## Kurrol's salt (NaPO3) [P21/c]
r2SCAN results
mass density: 2.64 g cm⁻³
energy above the convex hull of competing phases: 7 meV/atom
cohesive energy (E_coh): 5.00 eV/atom
measured: density 2.5 g/cm³ (Kurrol's salt, monoclinic, single crystal, pycnometry or flotation)

## YFe2Ga2B [P4/mmm]
r2SCAN results
mass density: 6.67 g cm⁻³
energy above the convex hull of competing phases: 124 meV/atom
cohesive energy (E_coh): 4.60 eV/atom
DOS at the Fermi level: 0.39 per eV per atom

## NaSr5GeSe5 [C2], no spin
r2SCAN results
mass density: 4.24 g cm⁻³
cohesive energy (E_coh): 4.18 eV/atom

## GaO [R-3m]
rev-vdW-DF2 results
mass density: 5.40 g cm⁻³
energy above the convex hull of competing phases: 146 meV/atom

## Ni27 Sn27 Zr26 [No. 216]
r2SCAN results
mass density: 7.72 g cm⁻³
energy above the convex hull of competing phases: 42 meV/atom
cohesive energy (E_coh): 5.22 eV/atom
DOS at the Fermi level: 0.14 per eV per atom

## C26 Pm1 Ta25 [No. 148]
r2SCAN results
mass density: 14.07 g cm⁻³
DOS at the Fermi level: 0.308 per eV per atom

## ThPtSn [F-43m]
r2SCAN results
mass density: 11.55 g cm⁻³
energy above the convex hull of competing phases: -110 meV/atom
cohesive energy (E_coh): 6.14 eV/atom

## Na2Cu2MgZnTe4 [Pm]
r2SCAN results
mass density: 5.04 g cm⁻³
energy above the convex hull of competing phases: 39 meV/atom
cohesive energy (E_coh): 2.88 eV/atom

## As16 S16 Sc1 Ta24 [No. 6]
r2SCAN results
mass density: 9.68 g cm⁻³
energy above the convex hull of competing phases: 17 meV/atom
cohesive energy (E_coh): 6.00 eV/atom
DOS at the Fermi level: 0.21 per eV per atom

## Ba4Sn2RuO10 [I4/mmm]
r2SCAN results
mass density: 6.96 g cm⁻³
energy above the convex hull of competing phases: 26 meV/atom
cohesive energy (E_coh): 5.28 eV/atom
DOS at the Fermi level: 0.13 per eV per atom

## MgAl2O4 [Cm]
r2SCAN results
mass density: 3.58 g cm⁻³
energy above the convex hull of competing phases: 8 meV/atom
cohesive energy (E_coh): 6.14 eV/atom
measured: MgAl2O4 (Fd-3m): density 3.58 g/cm³ (293 K), cohesive energy 6.101 eV per atom

## La2 N4 Sc1 Zr1 [No. 164]
r2SCAN results
mass density: 6.75 g cm⁻³
energy above the convex hull of competing phases: 88 meV/atom
cohesive energy (E_coh): 6.32 eV/atom
DOS at the Fermi level: 0.23 per eV per atom

## O13 Pb4 Ru4 [No. 51]
r2SCAN results
mass density: 8.75 g cm⁻³
cohesive energy (E_coh): 4.72 eV/atom
DOS at the Fermi level: 0.299 per eV per atom

## Hf3ZrSi2 [Cmmm]
r2SCAN results
mass density: 10.08 g cm⁻³
energy above the convex hull of competing phases: 3 meV/atom
cohesive energy (E_coh): 6.48 eV/atom
DOS at the Fermi level: 0.40 per eV per atom

## Al4 As6 Ga2 H1 [No. 1]
r²SCAN+rVV10 results
mass density: 4.17 g cm⁻³
cohesive energy (E_coh): 3.62 eV/atom

## Pt1 Sc2 [No. 62]
r2SCAN results
mass density: 7.75 g cm⁻³
energy above the convex hull of competing phases: -56 meV/atom
cohesive energy (E_coh): 5.63 eV/atom
DOS at the Fermi level: 0.96 per eV per atom

## Ag14 Te1 [No. 129]
r²SCAN+rVV10 results
mass density: 9.93 g cm⁻³
energy above the convex hull of competing phases: 26 meV/atom
cohesive energy (E_coh): 3.11 eV/atom
DOS at the Fermi level: 0.30 per eV per atom

## trirutile LiNbWO6
r2SCAN results
mass density: 6.20 g cm⁻³
energy above the convex hull of competing phases: 4 meV/atom
cohesive energy (E_coh): 6.25 eV/atom

## As1 Ir1 Te1 [No. 198]
r²SCAN+rVV10 results
mass density: 11.08 g cm⁻³
energy above the convex hull of competing phases: -64 meV/atom
cohesive energy (E_coh): 4.87 eV/atom
measured: As1 Ir1 Te1 (pyrite-type derivative): density 11.19 g/cm³ (298 K, X-ray density)

## Ta4Nb4NiBeSi2 [P4/nbm]
r2SCAN results
mass density: 10.74 g cm⁻³
energy above the convex hull of competing phases: 17 meV/atom
cohesive energy (E_coh): 6.75 eV/atom
DOS at the Fermi level: 0.59 per eV per atom

## Ba5 H30 K6 Li4 Mg5 [No. 160]
r2SCAN results
mass density: 2.63 g cm⁻³
energy above the convex hull of competing phases: 24 meV/atom
cohesive energy (E_coh): 2.46 eV/atom

## Au1 Hg1 Pd2 [No. 123]
r2SCAN results
mass density: 15.06 g cm⁻³
energy above the convex hull of competing phases: -14 meV/atom
cohesive energy (E_coh): 3.23 eV/atom
DOS at the Fermi level: 0.23 per eV per atom

## Ba3 Bi1 I3 [No. 214]
r²SCAN+rVV10 results
mass density: 4.79 g cm⁻³
energy above the convex hull of competing phases: 20 meV/atom
cohesive energy (E_coh): 3.72 eV/atom

## C2 Pt2 Zr3 [No. 166]
r2SCAN results
mass density: 10.51 g cm⁻³
cohesive energy (E_coh): 7.08 eV/atom
DOS at the Fermi level: 0.474 per eV per atom